DFT results

Calculations on monoclinic Zn3Pb3S2Se4 in Cm, monoclinic with vdW-DF3-opt2 yield a calculated band-gap energy of 0.90 eV.

With r2SCAN+D3(BJ), we obtain for rhombohedral Ag2TeCl6 in R-3, rhombohedral (ordered R-3 structure with 33% unlike-atom pairs) (remark: doubtful: a label or description may not fit the structure that was computed) a ΔE relative to the R-3 ordered structure (67% unlike pairs) of 8.626 meV per atom.

With EAM (force field), we obtain for tetragonal AlPt6Co in P4/mmm, tetragonal a second-order elastic constant C44 of 85.76 GPa, a Hill-averaged Poisson ratio of 0.378, an aggregate compressional wave velocity VP of 4.418 km/s, an aggregate shear-wave velocity VS of 1.956 km/s and an elastic-constant Debye temperature TD of 269.7 K.

Calculations on rhombohedral Zn4Cd2MgTe7 in R3m, rhombohedral (at p = 1 GPa) with PET-OMat-S+D3(BJ) (machine-learned potential) yield a V/N of 30.0 Å^3/atom.

Calculations on trigonal Sr3Fe3Si2NbO14 in P321, trigonal (↑↑↓) with OFR2 yield a ΔE vs. the FM-start solution of -54.77 meV per Fe atom.

As measured, unstrained SnO (P4/nmm) has a band gap of 0.7 eV (indirect, approximate). Calculations on SnO in Pmn21 (+1.8% shear strain between [001] and [010]) with HSEsol yield a calculated band-gap energy of 2.00 eV.

Calculations on orthorhombic Hf3Ta3Ti2 in Immm, orthorhombic with r2SCAN meta-GGA yield a V/N of 19.3 Å^3/atom.

Calculations on tetragonal Al5RhZr in P4/mmm, tetragonal ((100) plane strained biaxially by -2.4%, remaining dimensions unchanged) with r2SCAN meta-GGA (remark: doubtful) yield an elastic strain energy of 20.82 meV per atom.

With SevenNet-l3i5 (machine-learned potential), we obtain for Sc4C3 in I-43d (-0.8% biaxial strain in the (110) plane) an elastic strain energy of 1.387 meV per atom and an average in-plane stress (tensile positive) of -2.073 GPa.

With PBEsol+D3(BJ), we obtain for tetragonal Cd2HgS2Se in I4mm, tetragonal (remark: doubtful: it includes the strain energy of another functional's geometry) a formation enthalpy of -0.43 eV atom⁻¹.

Calculations on orthorhombic AuLaO2 in Pnnm, orthorhombic with HSE06 hybrid DFT yield a calculated min. direct gap of 3.379 eV.

With HSE06 hybrid DFT, we obtain for tetragonal VNbY2O8 in I-4m2, tetragonal a lattice constant a of 7.178 angstrom, a unit-cell edge length c of 6.461 angstrom, a mass density of 4.485 g/cc and an average nearest-neighbor distance of 1.854 angstrom.

With MS2, we obtain for tetragonal Hg5Cu4Mn in P4/mmm, tetragonal a D(E) averaged from about 0.2 eV below to about 0.2 eV above EF of 0.302 states/eV per atom, a spin polarisation near the Fermi level of -12.29 % and a largest single-site spin moment (m_max) of 4.040 μB.

Calculations on rhombohedral Co3MnY2 in R-3m, rhombohedral with PET-OMat-S (machine-learned potential) (remark: without LO-TO splitting) yield a highest Γ-point phonon frequency of 252 cm-1.

Calculations on Cs4RbCuSb2 in R-3m (-1% uniaxial strain along [1-100]) with r2SCAN meta-GGA yield a V/N of 44.3 Å^3/atom.

With EAM (force field), we obtain for orthorhombic PdTa4 in Fmmm, orthorhombic (remark: doubtful: it relaxed to a cell whose proportions differ from the given one's by over 8%) a V/N of 17.7 Å^3/atom.

Calculations on MoWCo4Ni2 in Cmmm (-2.4% biaxial strain in the (010) plane) with HSE12+SOC yield a calculated band-gap energy of 0.00 eV.

Calculations on 3R-Lu2CCl2 (at p = 3 GPa) with rev-vdW-DF2 yield a calculated min. direct gap of 0.915 eV.

Calculations on rhombohedral Pd3NiCo4 in R-3m, rhombohedral with r2SCAN meta-GGA yield a net magnetization of 1.16 μ_B/atom.

Calculations on TiSn2O6 in P312 with MS0 (remark: doubtful: it includes the strain energy of another functional's geometry) yield a ΔE relative to the P-31m ordered structure (67% unlike pairs) of -45.08 meV per atom.

Calculations on cubic RhCuRb2F6 in Fm-3m, cubic with DFT (PBEsol) yield a Hill shear modulus of 23.95 GPa, a Young's modulus E in the Hill approximation of 65.00 GPa, a second-order elastic constant C11 of 103.6 GPa, a second-order elastic constant C12 of 61.88 GPa and a second-order elastic constant C44 of 26.26 GPa.

With WC, we obtain for orthorhombic B6NP5 in Pmm2, orthorhombic (under biaxial strain of +3% in the (001) plane) a conduction-band effective mass of 0.44 m_e.

Calculations on tetragonal TlAuPd2 in P4_2/mmc, tetragonal with DFT (PBEsol) yield a formation enthalpy of -0.15 eV atom⁻¹.

Calculations on hexagonal Ba2Zn2GeSn in P-6m2, hexagonal with r2SCAN meta-GGA yield a D(E) averaged from about 0.2 eV below to about 0.2 eV above EF of 0.220 states/eV per atom.

With HSE06 hybrid DFT, we obtain for EuGe2-type barium silicide ((11-20) plane strained biaxially by +1.5%, remaining dimensions unchanged) a D(E) averaged from about 0.2 eV below to about 0.2 eV above EF of 0.192 states/eV per atom and an average Fermi velocity of 6.653 10⁵ m/s.

Calculations on monoclinic SnAlBa2P in P2_1/m, monoclinic with PET-OMat-S (machine-learned potential) yield a formation enthalpy of -0.75 eV atom⁻¹.

Calculations on ZnBe4S2Se3 in I-4m2 with r2SCAN meta-GGA yield a formation enthalpy of -0.99 eV atom⁻¹.

Calculations on orthorhombic HgCuCd2Te4 in Pmm2, orthorhombic with DFT (PBEsol) yield a D(E) averaged from about 0.4 eV below to about 0.4 eV above EF of 0.429 states/eV per atom.

Calculations on orthorhombic Cu3Co in Pmmn, orthorhombic with SevenNet-l3i5 (machine-learned potential) (remark: not the ground state) yield a formation enthalpy of 0.10 eV atom⁻¹.

With PET-OMat-S (machine-learned potential), we obtain for orthorhombic Ni3Cr in Pmmm, orthorhombic (under biaxial strain of +1% in the (001) plane) a V/N of 11.0 Å^3/atom.

With MACE-MPA-0 (machine-learned potential), we obtain for trigonal Pb2ScLiO6 in P-31m, trigonal a second-order elastic constant C44 of 53.74 GPa, a Hill-averaged Poisson ratio of 0.290, an aggregate compressional wave velocity VP of 5.341 km/s, an aggregate shear-wave velocity VS of 2.903 km/s and an elastic-constant Debye temperature TD of 409.2 K.

With DFT (PBEsol), we obtain for PbGeP2 in I-42d (remark: doubtful: two programs disagree under PBEsol) an index of refraction at 589 nm of 4.515.